{"formula": "cubic spinel zinc indate", "xc": "r2SCAN, harmonic", "single-axis r.m.s. atomic displacement √⟨u²⟩ of In at T = 298 K (r2SCAN meta-GGA) [angstrom]": 0.0678}